DFT results

| crystal | space group | case | functional | remark | result |
|---|---|---|---|---|---|
| monoclinic HfO2 | P21/c | Lu on Hf's site next to Ta on Hf's site, charge 0 | r²SCAN | such values missed their lab check | initial-state O 1s core-level shift ΔEB with respect to the perfect crystal for the atom at 0.6 Å from the defect centre 0.26 eV; initial-state O 1s BE shift vs. pristine bulk (one atom at 2.4 Å from the defect center, lower-valued of 2 distinct environments there) -0.29 eV; initial-state chemical shift of the oxygen 1s binding energy, referenced to the perfect lattice, for the atom with the higher value of 2 distinct kinds lying 2.4 Å from the centre of the defect 0.32 eV; initial-state O 1s core-level shift ΔEB with respect to the perfect crystal for the atom at 2.5 Å from the defect centre -0.30 eV; initial-state O 1s core-level shift ΔEB with respect to the perfect crystal for the atom at 2.8 Å from the defect centre 0.58 eV; initial-state O 1s BE shift vs. pristine bulk (one atom at 2.9 Å from the defect center, lower-valued of 2 distinct environments there) 0.15 eV |
| monoclinic zirconia | P21/c, No. 14 | Ga-Ga pair (GaZr–GaZr), q = -2 | r²SCAN | such values missed their lab check | initial-state chemical shift of the oxygen 1s binding energy, referenced to the perfect lattice, for the atom with the higher value of 2 distinct kinds lying 2.9 Å from the centre of the defect -0.42 eV; initial-state O 1s core-level shift ΔEB with respect to the perfect crystal for the atom at 3.1 Å from the defect centre -0.39 eV; initial-state O 1s core-level shift ΔEB with respect to the perfect crystal for the atom at 3.3 Å from the defect centre -0.97 eV; initial-state O 1s core-level shift ΔEB with respect to the perfect crystal for the atom at 3.8 Å from the defect centre -0.52 eV; initial-state O 1s BE shift vs. pristine bulk (one atom at 3.9 Å from the defect center, lower-valued of 2 distinct environments there) -0.42 eV; initial-state chemical shift of the oxygen 1s binding energy, referenced to the perfect lattice, for the atom with the higher value of 2 distinct kinds lying 3.9 Å from the centre of the defect -0.33 eV |
| HZO (HfZrO4) | Pc, No. 7 | Sc-Sc pair (ScHf–ScHf), 0 charge state, polar o-phase, Hf and Zr ordered on alternate (001) planes | r²SCAN | such values missed their lab check | initial-state O 1s BE shift vs. pristine bulk (one atom at 3.0 Å from the defect center, lower-valued of 2 distinct environments there) -0.13 eV; initial-state chemical shift of the oxygen 1s binding energy, referenced to the perfect lattice, for the atom with the higher value of 2 distinct kinds lying 3.0 Å from the centre of the defect -0.02 eV; initial-state O 1s core-level shift ΔEB with respect to the perfect crystal for the atom at 3.1 Å from the defect centre -0.03 eV; initial-state O 1s core-level shift ΔEB with respect to the perfect crystal for the atom at 3.7 Å from the defect centre 0.17 eV; initial-state O 1s core-level shift ΔEB with respect to the perfect crystal for the atom at 3.8 Å from the defect centre -0.08 eV; initial-state O 1s BE shift vs. pristine bulk (one atom at 4.0 Å from the defect center, lower-valued of 2 distinct environments there) -0.21 eV |
| alpha-alumina | R-3c, No. 167 | Ga-La pair (GaAl–LaAl), q = 0 | r²SCAN | such values missed their lab check | initial-state O 1s BE shift vs. pristine bulk (one atom at 3.0 Å from the defect center, lower-valued of 2 distinct environments there) -0.40 eV; initial-state chemical shift of the oxygen 1s binding energy, referenced to the perfect lattice, for the atom with the higher value of 2 distinct kinds lying 3.0 Å from the centre of the defect 0.20 eV; initial-state O 1s core-level shift ΔEB with respect to the perfect crystal for the atom at 3.4 Å from the defect centre -0.11 eV; initial-state O 1s core-level shift ΔEB with respect to the perfect crystal for the atom at 3.7 Å from the defect centre 0.32 eV; initial-state O 1s core-level shift ΔEB with respect to the perfect crystal for the atom at 3.8 Å from the defect centre -0.39 eV; initial-state O 1s BE shift vs. pristine bulk (one atom at 3.9 Å from the defect center, lower-valued of 2 distinct environments there) -0.32 eV |